First-principles data

crystal; space group; system; functional; remark; result
rhombohedral BaCrF₆; R3̄m, rhombohedral; -; r²SCAN+rVV10; -; magnetic moment 0.2 μ_B/atom
orthorhombic SrCaNi₂C₂; Fmmm, orthorhombic; -; GGA-PBEsol; -; bulk modulus 97 GPa
tetragonal AlBN₂; P4̄m2, tetragonal; -; PET-OMat-S (machine-learned potential); -; "mean κ_lat (T = 300 K) 82.74 W/mK; lattice contribution to the thermal conductivity normal to the c axis at 300 K 90.32 W/mK; κ_L along the c axis at 300 K 67.59 W/mK; average κ_L at 300 K (isotopically pure) 84.59 W/mK"
tetragonal MgPt₄PdSb; P4/mmm, tetragonal; -; HSE06 hybrid DFT; -; lowest optical-branch frequency at the BZ center (negative for an imaginary mode) 73.46 cm⁻¹
Cs2CaCd2S4; C2/m; +1.2% uniaxial strain along [100]; GGA-PBEsol; -; "lowest optical-branch frequency at the BZ center (negative for an imaginary mode) 41.16 cm⁻¹; ε_∞ (isotropic average) 4.802; mean long-wavelength refractive index 2.191"
cubic Na₂LiPb; F4̄3m, cubic; -; DFT-LDA; without LO-TO splitting; ω_max(Γ) 235 cm⁻¹
rhombohedral CdGaAsSe; R3m, rhombohedral; -; r2SCAN meta-GGA; -; calculated bandgap 0.6 eV
tetragonal TiRuNiAl; P4mm, tetragonal; -; GGA-PBEsol; -; "C13 125.0 GPa; C33 345.5 GPa; C44 89.63 GPa; Poisson's ratio (Voigt–Reuss–Hill average) 0.291; longitudinal sound velocity v_l (polycrystalline) 6.652 km/s; v_t (polycrystal) 3.614 km/s"
monoclinic AgBO₂; Cc, monoclinic; -; mBJ; doubtful; hole effective mass (harmonic mean over directions) 1.394 m0
rhombohedral Ti₂Ge₅C₇; R3m, rhombohedral; biaxial ε_∥ = +2.4%, (0001) plane; GFN1-xTB (tight binding); -; mean atomic volume 13 Å³ per atom
monoclinic Rb₂HfF₄Cl₂; C2/m, monoclinic; -; TM; doubtful; hole effective mass (harmonic mean over directions) 3.620 m0
rhombohedral ordered HgS₀.₆Te₀.₄; R3m, rhombohedral; -; Stillinger-Weber (force field); -; lowest optical-branch frequency at the BZ center (negative for an imaginary mode) 25.49 cm⁻¹
orthorhombic ZnAg₃; Pmmm, orthorhombic; same cell size and shape as MgAg₃; GGA-PBEsol; -; room-temperature resistivity 5 micro-ohm cm
ZrAuCu4; P6/mmm; -; r2SCAN meta-GGA; -; mean atomic volume 15 Å³ per atom
triclinic TeSe₃O; P1, triclinic; biaxial ε_∥ = +2%, (010) plane; GGA-PBEsol; -; calculated lowest direct bandgap 1.273 eV
cubic MnIn; Pm3̄m, cubic; -; DFT-LDA; not the ground state; "density of states N(E) averaged over approximately E_F ± 0.4 eV 1.325 states/eV per atom; maximum local spin moment 3.025 Bohr magnetons"
rhombohedral HgCd₃S₂Se₂; R3m, rhombohedral; -; vdW-DF3-opt1; -; calculated bandgap 0.0 eV
trigonal Be₃Hg₂ZnS₆; P3m1, trigonal; -; HISS+SOC; -; "calculated lowest direct bandgap 1.802 eV; hole effective mass (harmonic mean over directions) 0.760 m0"
tetragonal Ta₃Cu₂; I4/mmm, tetragonal; -; GGA-PBEsol; doubtful; Drude ħω_p (c-axis component) 3.338 eV
orthorhombic Li₂SnO₃; Cmmm, orthorhombic; -; GGA-PBEsol; -; bulk modulus 119 GPa
monoclinic K₂Ti₂O₅; C2/m, monoclinic; -; r²SCAN-L; -; mean atomic volume 16 Å³ per atom
monoclinic RbK₃Zn₂As₂H₂; Pm, monoclinic; -3.6% axial strain in the [001] direction; GGA-PBEsol; -; "strain energy 2.186 meV per atom; longitudinal stress in uniaxial tension (+) or compression (−) -0.742 GPa"
tetragonal LaCu₂Ge₂; I4/mmm, tetragonal; -; SevenNet-0 (machine-learned potential); -; mean atomic volume 18 Å³ per atom
hexagonal GaS; -; [112̄0] axis strained by +3%, remaining dimensions unchanged; SevenNet-0+D3(BJ) (machine-learned potential); -; lowest optical-branch frequency at the BZ center (negative for an imaginary mode) 24.03 cm⁻¹